Calculated properties

Q: What does r²SCAN give for a (110)-oriented surface of full-Heusler Fe₂TiSi (no spin)?
A: The surface energy per unit area is 3.03 J/m².